{"formula": "Na2PdCl6", "sg": "No. 148", "xc": "SevenNet-0+D3(BJ) (machine-learned potential)", "formation energy per atom [eV atom⁻¹]": -1.20}
{"formula": "TaW2Mo2Si10", "sg": "No. 139", "xc": "r²SCAN+rVV10", "electronic DOS in a window of about ±0.4 eV centered on the Fermi energy [states/eV per atom]": 0.156}